DFT results

| crystal | space group | system | theory | remark | result |
|---|---|---|---|---|---|
| Li2Sr2Mg2O5 | P-3m1 | neutral Sr vacancy, 33-atom cell | DFT (r2SCAN) | - | total spin moment m_s of the cell 2 μB; maximum spin magnetic moment on a single atom 0.229 μB |
| BP | - | O substituting for P in a sheet, 1 in 16 | DFT (PBEsol) | doubtful | total spin moment m_s of the cell 1 μB |
| PbSbO2Br | I4mm | neutral antimony monovacancy (V_Sb), 25-atom simulation cell | DFT (PBE) | doubtful | total spin moment m_s of the cell 0.188 μB; maximum spin magnetic moment on a single atom 0.011 μB |
| GeBi4Te7 | P-3m1 | neutral bismuth monovacancy (V_Bi) (site 1 of 2), 36-atom simulation cell | rVV10 | doubtful: the moment doesn't fit the electron count, so bands are partly filled on this k-mesh | total spin moment m_s of the cell 0.739 μB; maximum spin magnetic moment on a single atom 0.069 μB |
| In6SbAs2P3 | P31m | substitutional lead on the indium site (Pb_In) (next to 1 As and 3 P), 16.7% Pb substitution | r2SCAN+rVV10 | doubtful | total spin moment m_s of the cell 0.375 μB; maximum spin magnetic moment on a single atom 0.053 μB |
| In4As3P | P-43m | substitutional silicon on the phosphorus site (Si_P), sublattice concentration 1/4 | DFT (PBE) | doubtful | total spin moment m_s of the cell 0.431 μB; maximum spin magnetic moment on a single atom 0.027 μB |
| MgZnSi2O6 | R3 | substitutional vanadium on the silicon site (site 1 of 2), sublattice concentration 1/8 | DFT (PBEsol) | - | total spin moment m_s of the cell 1 μB; maximum spin magnetic moment on a single atom 0.761 μB |
| Al2Ga2AsPSb2 | Pm | neutral antimony monovacancy (V_Sb) (site 2 of 2), 32-atom simulation cell | hybrid DFT (HSE06) | doubtful | total spin moment m_s of the cell 0.000 μB; maximum spin magnetic moment on a single atom 0.000 μB |